DFT results

Compound; Symmetry; Theory; Result
Li₁₄MgF₁₆; No. 139; DFT (r2SCAN); calculated VBM–CBM gap 9.68 eV
Au2O; Pn-3m; r²SCAN+rVV10; average volume per atom 17.3 Å^3/atom